Simulation summary

At the HSE06 hybrid DFT level, trigonal Ru$_{3}$RhCo$_{6}$ (space group #156) (+4.5% strain along the [1$\bar{1}$00] axis, no transverse cell relaxation) shows a calculated band gap of 0.0 eV.